First-principles data

* SiH$_3$Cl* → SiH$_2$Cl* + H* on O-precovered, Si-terminated tetragonal WSi$_2$(112) (12.9 O/nm²), lateral cell area: 1.24 nm²: harmonic transition-state theory on optB88-vdW//rev-vdW-DF2 (remark: the same calculation in rev-vdW-DF2 missed its lab check on clean surfaces' barriers; the surface itself rearranges; may include a further rebuilding of the surface) log10 of the reverse reaction rate per site in s⁻¹ at unit coverages and 300 °C 0.7, log10 of the reactive sticking probability at 300 °C, assuming no blocking by the layer -9.7
* NbC (Fm-3m), Os diffusion by exchange with a vacancy, Nb-site substitutional–vacancy pair, vacancy also on the Nb site: PBEsol on r2SCAN geometries (remark: not checked against measurements; the ideal crystal is unstable in this method) impurity–vacancy binding energy (positive if attractive) 0.28 eV
* one H atom filling a single Si vacancy 5.0 Å beneath the Ni/Si-terminated (010) facet of NiSi, b < a < c, H at a side of the vacated site, vacancy formation included: RPBE on rescaled rev-vdW-DF2 geometries (remark: the same calculation in rev-vdW-DF2 missed its lab check on pure metals) E$_f$(H_Si) with μ_H = ½ E(H$_2$, g) and μ_Si from bulk Si 1.54 eV
* Mo(N(CH$_3$)$_2$)4 on Mo(110) with 14.3 Zn atoms per nm² preadsorbed, lateral cell area: 1.75 nm²: r2SCAN+rVV10//rev-vdW-DF2 (remark: the same calculation in rev-vdW-DF2 missed its lab check on clean surfaces) adsorption energy E$_{ads}$ (negative = bound) -1.12 eV
* bare β-Ga2O3(010), surface O atom (bonded to 4 Ga; 1.6 Å below the adsorbate-free surface's top heavy atom) beside intact adsorbed MoF6, coverage 0.73 per nm²: PBEsol ΔSCF on r2SCAN+rVV10 geometries (remark: its lab check passed, but had no case like this; the surface is metastable, as it has a lower form; partly dissociated, with a bond stretched by over 18%; at best metastable, as a reacted form is lower; a bond of the surface opens) BE(O 1s) relative to E$_{vac}$ of the surface prior to adsorption (single-line experimental calibration) 536.84 eV, binding energy offset of the oxygen 1s photoemission peak from the substrate's own peak 0.42 eV
* am-Al$_2$O$_3$ with a surface OH concentration of 7.2 per nm², C atom (bonded to 3 H and C; one of 8 alike) of intact adsorbed Ti(OiPr)4, adsorption density 0.45 nm⁻²: HSE06 ΔSCF on r2SCAN+rVV10 geometries (remark: its lab check passed, but had no case like this; one small patch, and a learned potential made the glass; the surface is metastable, as it has a lower form; a bond of the surface opens) BE(C 1s) relative to E$_{vac}$ of the surface prior to adsorption (single-line experimental calibration) 290.15 eV
* bilayer of BiTeBr (Br-Bi-Te from the bottom) on BiTeBr (Te-Bi-Br from the bottom) in AbC AbC stacking, site order: bottom to top, uppercase = anion: DFT (LDA) (remark: not checked against measurements) VBM energy with the top-side vacuum level set to zero -5.830 eV, conduction-band minimum (CBM) measured from the upper-surface vacuum level -4.369 eV
* the aqueous oxidation of the Si-Si bond of SiH(OH)2-SiH3 (a cluster model of silicon) by H2O2 with NH3, 3 further explicit waters, etchant at 1 mol/L, its parts already together, multistep oxidation: r2SCAN-D4/SMD//B3LYP-D4 (remark: this method missed its lab check; the change with temperature is unreliable) log10 of the per-bond transition state theory rate in s⁻¹ at 80 °C with 1 M preformed etchant complex 6.1
* amorphous SiO$_2$ surface with 1.4 free OH/nm², etch step (*O)2Si(OH)2 + H2O(g) → (*O)Si(OH)3 + *OH (H2O breaking the Si-O back bond; once the site has reacted with 1 H2O), at the Si atom initially coordinated to four O atoms at 1.61, 1.62, 1.63 and 1.63 Å, breaking the 1.63 Å bond, 1.45 nm² supercell: HSE06-D3(BJ)//r2SCAN+rVV10 (remark: not checked against measurements; one patch of a glass that a learned potential made; one site of one small amorphous model; the surface is metastable, as it has a lower form) adsorption energy E$_{ads}$ before reaction (negative = exothermic) -0.60 eV, E(product) − E(separated reactants) -0.22 eV, ΔE$_{rxn}$ (separated reactants → product, best site found) -0.42 eV
* InAs(110) (clean surface), etch step CH2F2(g) → CH2F (on 1 As) + F (on 1 In) (CH2F2 breaking its C-F bond), 1.57 nm² slab model: HSE06-D3(BJ)//r2SCAN+rVV10 (remark: not checked against measurements) adsorption energy E$_{ads}$ before reaction (negative = exothermic) -0.33 eV, E(product) − E(separated reactants) -0.65 eV
* uncoated wurtzite-phase ZnO (10-10), ordered monolayer of the carboxylic acid C5H10O2 (R-COOH → RCOO* + H*, R = butyl, H* on a surface anion), grafting density 2.98 molecules/nm², 1 per simulation cell: BEEF-vdW on rev-vdW-DF2 geometries (remark: this kind of calculation missed its lab check; such changes were mostly too negative) work function shift ΔΦ on coating (vacuum-level step, excluding band bending) -0.73 eV
* zircon-type ZrSiO$_4$, Pt$_\text{i}$ defect: r2SCAN with HSE06 band edges (remark: a lower state may be missing; spin-orbit coupling matters here, and is left out; less sure for a partly filled d or f shell; a charge may not be stable; the host's gap may be too narrow) transition level ε(2+/+) measured from the VBM 2.86 eV, transition level ε(2+/+) measured down from the CBM 3.59 eV, transition level ε(+/0) measured from the VBM 2.92 eV, transition level ε(+/0) measured down from the CBM 3.53 eV
* InN (P63mc) with Te on 6.25% of the N sites (2.0×10²¹ cm⁻³), periodic array of neutral dopants, at the undoped r2SCAN lattice, no spin-orbit coupling: HSE06 on r2SCAN geometries (remark: not checked against measurements) mean energy of the Te p level in the valence band above the valence band edge -0.22 eV, bottom of the Te p level in the valence band (above the valence band edge) -0.30 eV, upper edge of the Te p states within the valence band, referred to the VBM 0.00 eV, filling of the Te p level in the valence band 100 %, share on Te of the Te p level in the valence band 29 %
* hydroxylated monoclinic HfO2(001), with 7.6 bridging OH per nm², band of the O-H stretch of OH bonded to two Hf and Mo (one mode per cell) at the reacting site after the step O-H* + MoO2Cl2 → O-MoO2Cl* + HCl, 1.1 nm² cell: rev-vdW-DF2 (remark: not checked against measurements; the product may have lower forms) infrared intensity per cell for polarization perpendicular to the surface 5.2 km/mol
* cubic Y2O3 (Ia-3), Ni on Y's site, on the Y site with 6 O neighbours at a mean 2.28 Å, net spin 2 μB at charge -1 and 1 μB at charge -2, in a metastable form at charge -2: DFT (r2SCAN) (remark: such values missed their lab check) E$_{rel}$ (q = -1, from the q = -2 geometry) 1.94 eV
* bare, unpassivated (110) InP, C atom (bonded to H and 2 O) of intact adsorbed HCOOH, adsorption density 0.68 nm⁻²: r2SCAN ΔSCF on r2SCAN+rVV10 geometries (remark: its lab check passed, but had no case like this; less sure, as electrons probably drifted into a level that the hole pulls down) BE(C 1s) relative to E$_{vac}$ of the surface prior to adsorption (single-line experimental calibration) 293.54 eV